Within hybrid DFT (HSE06), As3 In5 N1 Sb1 (R3m) (pressurized to 0.5 GPa) is found to have a calculated band gap of 0.00 eV.
Ge2 Pb5 S5 Se2 (R3m) was studied in DFT (r2SCAN), where its mean atomic volume equals 25.7 Å³ per atom.
C3 Si2 Ta1 (P3m1) (uniaxial ε_[0001] = +2%, ε⊥ = 0) was studied in LDA+SOC, where its density of states N(E) averaged over approximately EF ± 0.2 eV equals 0.433 states/eV per atom.
Within DD-r2SCANH, Ba1 Nb2 O8 Ti1 (P-3m1) is found to have a calculated minimum vertical band gap of 5.782 eV.